Computed values

Calculations on the band of the antisymmetric B-H stretch of BH2 bonded to Ge and Si (one mode per cell) at the reacting site after the step BH3(g) → BH2* + H* (at the two atoms of one dimer (bare Si and bare Ge)) on Si(001)-(2×1) slab with the remaining surface sites passivated by hydrogen (cell area 2.4 nm²) with r²SCAN+rVV10 (remark: the product may have lower forms) yield a harmonic wavenumber of 2556 cm-1, an anharmonic wavenumber (Morse estimate) of 2453 cm-1 and a harmonic wavenumber with D in place of H of 1910 cm-1.